First-principles data

compound & system & theory & remark & thermodynamically stable charge state for all Fermi levels in the In$_{0.5}$Ga$_{0.5}$As gap [e] \\
\hline
unsaturated Ga bond with As_2O back-bonds near the interface of Al$_2$O$_3$ on cation-terminated In$_{0.5}$Ga$_{0.5}$As(001) & in In$_{0.5}$Ga$_{0.5}$As, 0.3 Å from the lower cation-terminated In$_{0.5}$Ga$_{0.5}$As(001)/Al$_2$O$_3$ interface (no. 2) & TASK & one site in one model; shallow levels aren't counted & 1 \\